Computed values

Q: What does r2SCAN give for Mn2FeCoC4 [I-4] (at the lattice parameters of Mn2FeCoN4)?
A: The DOS within ~0.2 eV of E_F is 0.544 states/eV per atom, the spin polarization near the Fermi level is 3.68 % and the maximum local spin moment is 1.285 μ_B.

Task: estimate the mBEEF result for MnGa2Al6 [P-62m] (remark: doubtful).
Answer: DOS within ~0.2 eV of E_F 0.296 states/eV per atom